(110) face of germanium capped with chlorine atoms, neutral Pb atom on Ge's site, 1.36 nm² cell
functional: rev-vdW-DF2//r2SCAN+rVV10
remark: r2SCAN+rVV10 missed its lab check; includes the strain of a crowded layer
segregation energy from the sixth atomic layer to the top atomic layer, negative if favourable: -0.12 eV
segregation energy from the 6th to the 2nd atomic layer, negative if favorable: -0.22 eV
segregation energy, 6th atomic layer → 3rd atomic layer (negative = favourable): -0.10 eV
E$_{seg}$(6→4), negative = favourable: -0.06 eV